Calculated properties

| Compound | Space group | System | Theory | Remark | Result |
|---|---|---|---|---|---|
| C14 Laves phase Mg2Eu | - | - | r²SCAN | - | density of states within about 0.4 eV of the Fermi energy 1.654 states/eV per atom; spin polarization P close to the Fermi level 60.98 %; max. atomic spin moment ms 7.151 μB |
| AuInSn | P63mc | Li substituting for Au, 1 in 8 | r²SCAN+SOC | - | density of states within about 0.4 eV of the Fermi energy 0.377 states/eV per atom |
| Ca2Ir4ZnGe3 | P-4m2 | neutral Ca vacancy, 30-atom cell | r²SCAN | - | density of states within about 0.4 eV of the Fermi energy 0.334 states/eV per atom |
| CaCu2Sb2O4Se2 | I4/mmm | Cu_Sb[0], 44-atom cell | r²SCAN+D3(BJ) | - | density of states within about 0.4 eV of the Fermi energy 0.369 states/eV per atom |
| Mo2AlC (molybdenum aluminum carbide) | R3m | B_C, 25% B | OFR2 | - | density of states within about 0.4 eV of the Fermi energy 0.552 states/eV per atom |
| Hf5Co2Au | I4/mcm | Ga substituting for Au, 1 in 4 | HISS | - | density of states within about 0.4 eV of the Fermi energy 0.610 states/eV per atom |
| Zr4O | Pm-3m | - | optB86b-vdW | - | density of states within about 0.4 eV of the Fermi energy 0.861 states/eV per atom |
| WMo2AlN4 (tungsten molybdenum aluminum nitride) | P3m1 | - | r²SCAN+SOC | - | density of states within about 0.4 eV of the Fermi energy 0.538 states/eV per atom |
| Fe-Co-Ni compound Fe4Co3Ni | Pmmm | - | PBEsol | - | density of states within about 0.4 eV of the Fermi energy 0.990 states/eV per atom; spin polarization P close to the Fermi level -68.42 %; max. atomic spin moment ms 2.743 μB |
| Sr-Mg-Ag compound Sr2Mg3Ag2 | C2/m | Au_Mg (next to 4 Ag and 2 Mg), 1 in 12 | r²SCAN | - | density of states within about 0.4 eV of the Fermi energy 0.500 states/eV per atom |
| Mg-Ta-Pd compound MgTa2Pd9 | P4/mmm | - | r²SCAN | - | density of states within about 0.4 eV of the Fermi energy 0.465 states/eV per atom |
| Nb5Se4 (niobium selenide) | I4/m | Co_Nb (12-fold site), 1 in 15 | PBEsol | - | density of states within about 0.4 eV of the Fermi energy 0.593 states/eV per atom; spin polarization P close to the Fermi level -5.87 %; total spin magnetic moment of the cell 0.421 μB; max. atomic spin moment ms 0.494 μB |
| Y2IrPd3Ga4 | P-4m2 | - | rMGGAC | - | density of states within about 0.4 eV of the Fermi energy 0.508 states/eV per atom |
| UCrC2 (uranium chromium carbide) | Pnma | Si_C (6-fold site), 1 in 16 | SOGGA | - | density of states within about 0.4 eV of the Fermi energy 1.054 states/eV per atom |
| Ba2CaRuO6 (barium calcium ruthenium oxide) | I4/m | - | PBEsol | not the ground state | density of states within about 0.4 eV of the Fermi energy 0.414 states/eV per atom; spin polarization P close to the Fermi level 58.04 %; max. atomic spin moment ms 1.000 μB |
| Ti-Al-Sn compound Ti2AlSn | P4/mmm | Al_Sn[0], 32-atom cell | PBEsol | - | density of states within about 0.4 eV of the Fermi energy 0.791 states/eV per atom |